r2SCAN meta-GGA gives Mo3O8 (Cmmm) an atomic volume of 13 Å³/atom.